| crystal | space group | system | theory | remark | result | experiment |
|---|---|---|---|---|---|---|
| AgLaSe<sub>2</sub> | P2/m | - | PBEsol | without LO-TO splitting | highest zone-center phonon frequency 180 cm-1 | - |
| AlAg<sub>4</sub> | Immm | - | r2SCAN | - | volume 16.8 Å³/atom | - |
| Cd4Hg2S4TeSe | P1 | +1.5% biaxial strain in the (001) plane | Stillinger-Weber (force field) | - | volume 27.3 Å³/atom | - |
| Cd<sub>2</sub>OS | Cm | - | GW (G₀W₀@r2SCAN) | - | calculated band gap 1.11 eV | - |
| In<sub>3</sub>ZrHf<sub>2</sub>Mg<sub>6</sub> | C2/m | at a pressure of 8 GPa | r2SCAN | without LO-TO splitting | highest zone-center phonon frequency 330 cm-1 | - |
| PbCuRh<sub>2</sub> | Fm-3m | - | HSE06 | - | density of states within about 0.2 eV of the Fermi level 0.303 states/eV per atom; mean Fermi velocity 6.755 10⁵ m/s | - |
| ZnSr<sub>2</sub>PAs | Cmc2<sub>1</sub> | - | r2SCAN+D4 | - | volume 26.0 Å³/atom | - |
| GaInMnTe<sub>4</sub> | I-4 | - | r2SCAN | not the ground state | lowest optical phonon at the zone centre (negative if imaginary) 52.34 cm⁻¹ | - |
| Sr<sub>2</sub>Li<sub>2</sub>PAs | P-6m2 | - | HSE06 | - | lattice constant a 4.420 Å; lattice constant c 8.112 Å; density 3.569 g/cm³; mean distance to the nearest neighbour 2.782 Å | - |
| Cr2Ni5Pt | I4/mmm | - | r2SCAN | - | formation energy -0.05 eV/atom | - |
| In2O3 | Pbcn | +1.5% biaxial strain in the (001) plane | PBEsol | doubtful | mean electronic relative permittivity 5.587; long-wavelength refractive index (mean over directions) 2.364 | unstrained In2O3 (bixbyite, Ia-3): electronic permittivity = 4.6; unstrained In2O3 (cubic, Tl2O3 type, Ia-3): refractive index = 2.08 (at 589.3 nm) |
| MgMn5SSe5 | Cm | - | PBEsol | not the ground state | formation energy -0.43 eV/atom | - |